First-principles data

We ran r2SCAN+rVV10 on the CaTi2O4(001)/Ba2OTe(001) interface (remark: this method failed a lab check: work of separation) and found that its work of separation is 0.541 J/m2.
When the RbLaSe2(10-14)/RbNdSe2(10-14) interface is calculated with r2SCAN+rVV10, the work of separation is 0.890 J/m2, the d_min (film–substrate) is 3.00 angstrom and the interface dipole is -0.127 eV.
When the hexagonal NbN(10-11)/NdB6(111) interface is calculated with r2SCAN+rVV10, the work of separation is 2.57 J/m2, the d_min (film–substrate) is 1.62 angstrom and the work function difference (NbN minus NdB6) is -0.383 eV.
When Fd-3m ZnCr2O4(111) on P63/mmc WSe2(0001) is calculated with r2SCAN+rVV10, the work of separation is 0.253 J/m2, the d_min (film–substrate) is 2.80 angstrom and the interface dipole is 0.249 eV.
We ran r2SCAN+rVV10 with HSE06 band edges on AlInN2(010) [wurtzite (10-10)] on ZnGa2S4(100) and found that its Ev(AlInN2) - Ev(ZnGa2S4) is 0.107 eV and its Ec(AlInN2) - Ec(ZnGa2S4) is -0.950 eV.
When RbLuS2(0001) on cubic ZnS(110), coincidence cell 2 is calculated with r2SCAN+rVV10 with HSE06 band edges, the Ev(RbLuS2) - Ev(ZnS) is 3.28 eV and the Ec(RbLuS2) - Ec(ZnS) is 3.10 eV.
We ran r2SCAN+rVV10 on Fm-3m Pd(100) on Fm-3m NaCl(100) (remark: this method failed a lab check: work of separation) and found that its work of separation is 0.667 J/m2.
We ran r2SCAN+rVV10 on Cmce BaSiN2(010) on P31c Si3N4(10-10) and found that its work of separation is 2.28 J/m2, its d_min (film–substrate) is 1.76 angstrom and its interface dipole is -2.92 eV.
When the Pt(100)/RuP2(101) interface is calculated with r2SCAN+rVV10, the d_min (film–substrate) is 2.25 angstrom and the interface dipole is 0.715 eV.
When the hexagonal NbN(10-12)/CaO(100) contact is calculated with r2SCAN+rVV10 with HSE06 band edges (remark: this method failed a lab check: a barrier's change between two metals on one substrate), the electron barrier height is 2.06 eV and the hole barrier height is 3.25 eV.
When the AlInP2(100) [zincblende (110)]/SiC2N4(110) interface is calculated with r2SCAN+rVV10, the work of separation is 0.757 J/m2, the d_min (film–substrate) is 1.93 angstrom and the interface dipole is 0.708 eV.
We ran r2SCAN+rVV10 on the V2AlC(0001)/cubic ZnS(110) interface, coincidence cell 3 and found that its d_min (film–substrate) is 2.29 angstrom and its interface dipole is 0.614 eV.
When MgPb on amorphous Al2O3 is calculated with r2SCAN with HSE06 band edges (remark: a learned potential made the glass; doubtful), the hole barrier height is 4.90 eV.
When the Cu(110)–single-layer GeSe interface is calculated with r2SCAN+rVV10 with HSE06 band edges (remark: the sheet didn't stay whole; this method failed a lab check: a barrier's change between two contacts, against spectra), the electron barrier height is 0.937 eV and the hole barrier height is 0.933 eV.
We ran r2SCAN+rVV10 on Fm-3m LaMg3(100) on I-42d CaGeN2(001) (remark: this method failed a lab check: work of separation) and found that its work of separation is 2.61 J/m2.
We ran r2SCAN+rVV10 with HSE06 band edges on YCuS2(101) on SnO(001) and found that its Ev(YCuS2) - Ev(SnO) is -1.26 eV and its Ec(YCuS2) - Ec(SnO) is 1.14 eV.
We ran r2SCAN+rVV10 on the ZrSi2(010)/cubic La(100) interface and found that its work of separation is 3.45 J/m2, its d_min (film–substrate) is 3.07 angstrom and its work function difference (ZrSi2 minus La) is 2.64 eV.
We ran r2SCAN+rVV10 with HSE06 band edges on GaAs(110) on CdSiAs2(110) and found that its Ev(GaAs) - Ev(CdSiAs2) is 0.219 eV and its Ec(GaAs) - Ec(CdSiAs2) is 0.0713 eV.
When SiC(100) (F-43m) on Ca3BiN(100) is calculated with r2SCAN+rVV10 with HSE06 band edges, the Ev(SiC) - Ev(Ca3BiN) is -1.44 eV and the Ec(SiC) - Ec(Ca3BiN) is 0.0728 eV.
We ran r2SCAN+rVV10 with HSE06 band edges on Mo(110) bonded to TiO2-ended cubic perovskite-type SrTiO3(001) and found that its electron barrier height is 0.176 eV.
We ran r2SCAN+rVV10 on Pm-3m TaIr3(111) on P-3m1 TiTe2(0001), fit 2 and found that its work of separation is 1.75 J/m2, its d_min (film–substrate) is 2.61 angstrom and its work function difference (TaIr3 minus TiTe2) is 0.285 eV.
When HfC on BP(110) is calculated with r2SCAN meta-GGA, the interface energy E_int is 1.15 J/m2.
When R-3 BaSnF6(01-12) on R-3c Al2O3(01-12), fit 2 is calculated with r2SCAN+rVV10 with HSE06 band edges, the Ev(BaSnF6) - Ev(Al2O3) is -2.68 eV and the Ec(BaSnF6) - Ec(Al2O3) is -3.13 eV.
We ran r2SCAN+rVV10 on the MoP(10-11)/AgCd2GaS4(010) interface and found that its d_min (film–substrate) is 2.48 angstrom and its interface dipole is -0.896 eV.